{"compound": "CuCoCl3I", "space_group": "P1", "method": "DFT (r2SCAN)", "remark": "doubtful: it includes the strain energy of another functional's geometry", "E_f [eV/atom]": -0.70}